Computed values

w-Al₀.₆₇Sc₀.₃₃N(0001) capacitor (Mo(110) electrodes, shorted, V = 0), 8 cation planes thick, ordered alloy with zigzag chains of the rarer cation, bcc Mo strained to fit the film, abrupt single-domain model, with 1/3 N added for each outermost cation at its top interface, polarized away from the top interface, at the interface that the polarization points away from
functional: r2SCAN+rVV10
remark: not checked against measurements; an electrode reconstructed
2D density of N(film)···Mo(electrode) close contacts: 38.6 per nm²
minimum N(film)–Mo(electrode) interatomic distance d_min: 1.96 Å
mean contact distance d(N_film–Mo_electrode): 2.19 Å
2D density of Al(film)···Mo(electrode) close contacts: 14.5 per nm²
minimum Al(film)–Mo(electrode) interatomic distance d_min: 2.65 Å
mean contact distance d(Al_film–Mo_electrode): 2.95 Å

amorphous ternary oxide containing indium and gallium in a mole ratio of 1 to 5, Ga atom (bonded to 4 O; to 5 O without the defect; 3.06 Å from the defect) at an O vacancy (charge +2; the missing O was bonded to 1 In and 2 Ga; nearest metals Ga at 2.1 Å, Ga at 2.3 Å, In at 2.4 Å, Ga at 3.1 Å and Ga at 3.2 Å)
functional: LAK on r2SCAN geometries
remark: such values missed their lab check; a learned potential made the glass; includes a lasting rearrangement of the glass
nuclear quadrupole coupling constant C_Q of ⁷¹Ga: 16.2 MHz

tetragonal barium metatitanate, Ir substitutional on Ti (Ir_{Ti})
functional: r2SCAN with HSE06 band edges
remark: the perfect host is probably unstable at 0 K; a further charge may be stable
q_max (stable charge states): 3 e
lowest value of q among the stable charge states: -1 e

cubic rhodium aluminide in Pm3̄m, no. 221, randomly distributed substitutional W on Rh sites, 6.1 defects per 100 lattice sites, i.e. 12% of the Rh sublattice
functional: LDA on PBEsol geometries
density of states at the Fermi level: 0.29 states/(eV atom)

surface-hydroxylated m-HfO₂(1̄11) (2.3 OH_t and 2.3 OH_br per nm²), C atom (in C4H11O3Si; bonded to 3 H and C; one of 2 alike) of the adsorbed product of the step O-Si(OEt)3* + H2O → O-Si(OH)(OEt)2* + EtOH (earlier: Si(OEt)4 binds at O-H and loses OEt as EtOH), 0.76 nm⁻² coverage
functional: r2SCAN ΔSCF on r2SCAN+rVV10 geometries
remark: its lab check passed, but had no case like this; the product may have lower forms
C 1s BE (vs. E_vac of the adsorbate-free surface, one-point calibration to experiment): 289.70 eV

pristine Mo(110) after an uptake of 1.2 S atoms nm⁻², recoil ejection of S from the surface, 6.759 eV primary knock-on atom S in the topmost position, 4 S–Mo bonds to the slab, directed along the normal toward vacuum, 0.84 nm² cell, 0 K, one simulation
functional: r2SCAN molecular dynamics
S height change z(8.59 fs) − z(0): 0.53 Å
S height change z(18.82 fs) − z(0): 1.06 Å
S height change z(32.4 fs) − z(0): 1.58 Å
S height change z(47.91 fs) − z(0): 2.02 Å
S height change z(72.15 fs) − z(0): 2.53 Å
S height change z(101.88 fs) − z(0): 3.00 Å

bond scission of adsorbed BCl₂ that gives BCl* and Cl* on rhodium (100)
functional: rev-vdW-DF2
remark: not checked against measurements
reaction energy relative to isolated adsorbed species, without coadsorbate interactions: -1.22 eV

a-InGaZnO (In:Ga:Zn = 1:4:1), Ga atom (bonded to 4 O; 3.90 Å from the defect) at an O vacancy (charge +2; the missing O was bonded to 1 In, 1 Ga and 1 Zn; nearest metals Zn at 2.2 Å, In at 2.4 Å, Ga at 2.7 Å, Ga at 3.2 Å and Ga at 3.8 Å)
functional: r2SCAN meta-GGA
remark: such values missed their lab check; a learned potential made the glass
nuclear quadrupole coupling constant C_Q of ⁷¹Ga: -8.6 MHz
quadrupolar asymmetry: 0.61

tetragonal (P42/nmc) Hf₀.₂₅Zr₀.₇₅O₂ doped with 6.25 at.% Si (cation basis), zero pressure, one Zr₂₃Hf₇Si₂O₆₄ SQS
functional: DFT (PBEsol)
remark: not checked against measurements
calculated band gap (counting any defect levels): 4.09 eV

the reaction CH3CCH3* → CH3CCH2* + H* on Al-terminated NiAl(100)
functional: rev-vdW-DF2
C-H separation at the saddle point for the dissociating bond: 1.77 Å
transition-state imaginary-mode wavenumber with immobile slab atoms, sign dropped: 684 cm^-1
net Bader charge of the adsorbate at the transition state: -1.58 e
ΔE_ZPE‡ for the forward reaction: -0.16 eV

pre-reactive complex for gas-phase ligand exchange between ScBr₃ and SiH₂Cl₂ to form ScHBr₂ and SiHBrCl₂, spin-zero state
functional: PBE0-D3(BJ)//ωB97X-D3(BJ)
remark: not checked against measurements
H_rel (298 K, separated reactants as zero): -69.1 kJ/mol

Co on the Si site at the Σ9 (221)[11̄0] symmetric tilt GB in CaF₂-type CoSi₂, areal solute density 2.36 atoms/nm²
functional: LDA + Landauer transport
remark: the same calculation in r2SCAN missed its lab check on pure metals' clean boundaries; a lower, rearranged form isn't counted; what a magnetic solute adds depends strongly on the functional; the functionals differ on the solute's moment; may not be converged; its magnetic state is unsure
segregation-induced change in GB specific resistance: 0.78 fΩ m²
ASR (area-specific resistance): 2.65 fΩ m²
1 − T̄ (T̄ = mean electron transmission probability): 68.6 %
conductance per area from the Landauer formula: 0.2586 ×10¹⁵ S/m²